Computed values

r2SCAN+SOC predicts that the (11-20) surface of Mg2HgZnS4 [P3m1] (8.0 Å film) (remark: doubtful: it includes the strain energy of another functional's geometry) has a surface energy σ of 0.46 J m⁻².

PET-OMAD-S (machine-learned potential) predicts that the OI-HfO2 (010) surface (10.0 Å film) has a surface energy σ of 1.93 J m⁻².

DFT-LDA gives the Mg2PtSn (110) surface [P4/mmm] (8.9 Å film) a surface energy σ of 1.09 J m⁻².

DFT-LDA gives the YGe2NbO6 (010) surface [Amm2] (9.3 Å film) (remark: doubtful: it includes the strain energy of another functional's geometry) a surface energy σ of 0.83 J m⁻².